With ωB97M-V/SMD//B3LYP-D4, we obtain for aqueous-phase Si–H scission of SiH<sub>3</sub>-H by the OH⁻ ion (1 M etchant, 3 more waters treated explicitly, associative channel) (remark: this method missed its lab check; the change with temperature is unreliable) a Gibbs free energy of activation ΔG‡ at 80 °C for the greatest climb from the reactants or any previously reached minimum of 74.3 kJ/mol and a log10 of the reaction rate per bond in 1/s from the Eyring equation at 80 °C with 1 M etchant of 1.9.
Calculations on Al(CH<sub>3</sub>)Cl<sub>2</sub>(ads) → Al(CH<sub>3</sub>)Cl(ads) + Cl(ads) on the Mo(321) surface with RPBE//rev-vdW-DF2 (remark: this method puts whole depositions too far uphill) yield a reaction energy relative to isolated adsorbed species, without coadsorbate interactions of -0.68 eV.
Calculations on a free-standing (001) film of 6 cation layers cut from polar orthorhombic (Pca21) ZrO2 (polar axis c, 1×2 cell, with 2 × (OH⁻ added on the positive face and H⁺ added on the negative face), doped with 2 N for O and 1 O vacancy per 53 Å² cell, dopants in the outermost cation layer at the polarization's negative face) with PBEsol on r²SCAN+rVV10 geometries (remark: not checked against measurements) yield a dissolution energy of N from NH<sub>3</sub> with formation of H<sub>2</sub>O of 1.754 eV per N.
With harmonic transition-state theory on rev-vdW-DF2, we obtain for HfNF(ads) → HfF(ads) + N(ads) on HfN(100) (Hf/N termination) (remark: this method missed its lab check on barriers; the saddle has no imaginary mode on a rigid slab; the program warned about an electronic state) a lg(k<sub>fwd</sub>/s⁻¹) at 200 °C of -20.4, a lg(k<sub>fwd</sub>/s⁻¹) at 300 °C of -14.5 and a lg(k<sub>fwd</sub>/s⁻¹) at 400 °C of -10.3.